Calculated properties

Ni<sub>4</sub>GeB in P2<sub>1</sub>/m, monoclinic | DFT-r2SCAN | ρ<sub>calc</sub> 8.52 g/cm3 | formation energy with respect to competing phases 64 meV atom⁻¹ | E<sub>coh</sub> 5.00 eV/atom | Fermi-level density of states 0.53 per eV per atom
Na<sub>23</sub>Ba<sub>6</sub>Ag in Fm-3m, cubic | DFT-r2SCAN | ρ<sub>calc</sub> 1.88 g/cm3 | formation energy with respect to competing phases -7 meV atom⁻¹ | E<sub>coh</sub> 1.36 eV/atom | Fermi-level density of states 0.52 per eV per atom
NaSrTa<sub>2</sub>O<sub>6</sub> in Cmmm, orthorhombic | r2SCAN+rVV10 | ρ<sub>calc</sub> 7.55 g/cm3 | formation energy with respect to competing phases 12 meV atom⁻¹ | E<sub>coh</sub> 6.77 eV/atom | Fermi-level density of states 0.17 per eV per atom
TaV<sub>2</sub>C in P4/nmm, tetragonal | DFT-r2SCAN | ρ<sub>calc</sub> 9.72 g/cm3 | formation energy with respect to competing phases 73 meV atom⁻¹ | E<sub>coh</sub> 6.65 eV/atom | Fermi-level density of states 0.56 per eV per atom
Be<sub>2</sub>GeSiP<sub>4</sub> in I-4, tetragonal | r2SCAN+rVV10 | ρ<sub>calc</sub> 2.97 g/cm3 | formation energy with respect to competing phases 0 meV atom⁻¹ | E<sub>coh</sub> 4.25 eV/atom
CeRh2Au in Fm-3m | DFT-r2SCAN | ρ<sub>calc</sub> 12.70 g/cm3 | formation energy with respect to competing phases 143 meV atom⁻¹ | E<sub>coh</sub> 5.12 eV/atom | Fermi-level density of states 0.56 per eV per atom
GdCd<sub>2</sub>Sn in P4/mmm, tetragonal | DFT-r2SCAN | ρ<sub>calc</sub> 8.61 g/cm3 | formation energy with respect to competing phases -20 meV atom⁻¹ | E<sub>coh</sub> 2.80 eV/atom | Fermi-level density of states 0.32 per eV per atom
hexagonal GdInO<sub>3</sub> | DFT-r2SCAN | ρ<sub>calc</sub> 7.38 g/cm3 | formation energy with respect to competing phases -5 meV atom⁻¹ | E<sub>coh</sub> 5.77 eV/atom
HgZn<sub>7</sub>P<sub>8</sub>Se<sub>8</sub>S<sub>16</sub> in C2, monoclinic | r2SCAN+D4 | ρ<sub>calc</sub> 3.96 g/cm3 | formation energy with respect to competing phases 17 meV atom⁻¹
Ba<sub>3</sub>WO<sub>6</sub> in Fm-3m, cubic | DFT-r2SCAN | ρ<sub>calc</sub> 6.62 g/cm3 | formation energy with respect to competing phases 106 meV atom⁻¹ | E<sub>coh</sub> 5.95 eV/atom
HfBeSi in P6<sub>3</sub>/mmc, hexagonal | DFT-r2SCAN | ρ<sub>calc</sub> 8.53 g/cm3 | formation energy with respect to competing phases -89 meV atom⁻¹ | E<sub>coh</sub> 5.65 eV/atom | Fermi-level density of states 0.12 per eV per atom
Mg<sub>4</sub>HgS<sub>5</sub> in R3m, rhombohedral | DFT-r2SCAN | ρ<sub>calc</sub> 3.26 g/cm3 | formation energy with respect to competing phases 38 meV atom⁻¹ | E<sub>coh</sub> 3.56 eV/atom
SbB<sub>15</sub>Se<sub>16</sub> in Cm, monoclinic, no spin | r2SCAN+D4 | ρ<sub>calc</sub> 4.64 g/cm3
Y<sub>9</sub>Sb<sub>5</sub>O<sub>5</sub> in P4/n, tetragonal | r2SCAN+rVV10 | ρ<sub>calc</sub> 5.82 g/cm3 | formation energy with respect to competing phases -17 meV atom⁻¹ | E<sub>coh</sub> 6.03 eV/atom | Fermi-level density of states 0.23 per eV per atom
NiIn<sub>15</sub>Se<sub>16</sub>S<sub>8</sub> in Cm, monoclinic | r2SCAN+rVV10 | ρ<sub>calc</sub> 4.25 g/cm3 | formation energy with respect to competing phases 119 meV atom⁻¹ | E<sub>coh</sub> 3.38 eV/atom
Ti13Pb3 in Pmm2 | DFT-r2SCAN | ρ<sub>calc</sub> 6.98 g/cm3 | formation energy with respect to competing phases 31 meV atom⁻¹ | E<sub>coh</sub> 4.42 eV/atom | Fermi-level density of states 0.77 per eV per atom
VNiSi in Pnma, orthorhombic | DFT-r2SCAN | ρ<sub>calc</sub> 6.25 g/cm3 | formation energy with respect to competing phases -51 meV atom⁻¹ | E<sub>coh</sub> 5.28 eV/atom | Fermi-level density of states 0.24 per eV per atom
half-Heusler LuPtSb | DFT-r2SCAN | ρ<sub>calc</sub> 11.93 g/cm3 | formation energy with respect to competing phases -215 meV atom⁻¹ | E<sub>coh</sub> 5.50 eV/atom
CdZn<sub>3</sub>S<sub>4</sub> in P-43m, cubic | r2SCAN+rVV10 | ρ<sub>calc</sub> 4.39 g/cm3 | formation energy with respect to competing phases 17 meV atom⁻¹ | E<sub>coh</sub> 3.24 eV/atom
Ag<sub>2</sub>MoO<sub>4</sub> in Fd-3m, cubic | r2SCAN+U+rVV10 | ρ<sub>calc</sub> 6.32 g/cm3 | formation energy with respect to competing phases -13 meV atom⁻¹; vs observed: density 6.18 g/cm³
MgTaIr2 in I4/mmm | DFT-r2SCAN | ρ<sub>calc</sub> 15.91 g/cm3 | formation energy with respect to competing phases -27 meV atom⁻¹ | E<sub>coh</sub> 6.66 eV/atom | Fermi-level density of states 0.22 per eV per atom
In<sub>2</sub>Se<sub>3</sub> in P1, triclinic, no spin | r2SCAN+rVV10 | ρ<sub>calc</sub> 5.87 g/cm3 | E<sub>coh</sub> 3.35 eV/atom; vs observed: In2Se3 (P63/mmc): density 5.67 g/cm³; In2Se3 (phase not stated): cohesive energy 3.05 eV per atom (heats of formation)
Ba<sub>3</sub>LaMn<sub>2</sub>O<sub>8</sub> in Amm2, orthorhombic | DFT-r2SCAN | ρ<sub>calc</sub> 6.46 g/cm3 | formation energy with respect to competing phases 14 meV atom⁻¹ | E<sub>coh</sub> 5.63 eV/atom | Fermi-level density of states 0.04 per eV per atom
BaPd2In in Pnma | DFT-r2SCAN | ρ<sub>calc</sub> 7.85 g/cm3 | formation energy with respect to competing phases 43 meV atom⁻¹ | E<sub>coh</sub> 3.81 eV/atom | Fermi-level density of states 0.44 per eV per atom
TiP2S6 in Fdd2 | DFT-r2SCAN | ρ<sub>calc</sub> 2.12 g/cm3 | formation energy with respect to competing phases -45 meV atom⁻¹ | E<sub>coh</sub> 3.93 eV/atom
Zr<sub>6</sub>N in P-31m, trigonal | DFT-r2SCAN | ρ<sub>calc</sub> 6.43 g/cm3 | formation energy with respect to competing phases 18 meV atom⁻¹ | E<sub>coh</sub> 6.14 eV/atom | Fermi-level density of states 0.84 per eV per atom
perovskite Cu<sub>3</sub>Mn<sub>4</sub>NdO<sub>12</sub> in Im-3 | DFT-r2SCAN | ρ<sub>calc</sub> 6.45 g/cm3 | formation energy with respect to competing phases -4 meV atom⁻¹ | Fermi-level density of states 0.20 per eV per atom
hexagonal antiperovskite Ba<sub>3</sub>BiN | DFT-r2SCAN | ρ<sub>calc</sub> 6.13 g/cm3 | formation energy with respect to competing phases -136 meV atom⁻¹ | E<sub>coh</sub> 3.67 eV/atom
Pd6CuTe in Fm-3m | DFT-r2SCAN | ρ<sub>calc</sub> 11.20 g/cm3 | formation energy with respect to competing phases 72 meV atom⁻¹ | E<sub>coh</sub> 3.96 eV/atom | Fermi-level density of states 0.92 per eV per atom
Mg<sub>5</sub>Ni<sub>9</sub>P<sub>7</sub> in P-6, hexagonal | DFT-r2SCAN | ρ<sub>calc</sub> 5.36 g/cm3 | formation energy with respect to competing phases 3 meV atom⁻¹ | E<sub>coh</sub> 4.17 eV/atom | Fermi-level density of states 0.48 per eV per atom
monoclinic CaGa<sub>2</sub>O<sub>4</sub> | DFT-r2SCAN | ρ<sub>calc</sub> 4.37 g/cm3 | formation energy with respect to competing phases 1 meV atom⁻¹ | E<sub>coh</sub> 5.19 eV/atom
BaCu<sub>2</sub>GeTe<sub>4</sub> in Ama2, orthorhombic | r2SCAN+rVV10 | ρ<sub>calc</sub> 5.81 g/cm3 | formation energy with respect to competing phases 61 meV atom⁻¹ | E<sub>coh</sub> 3.63 eV/atom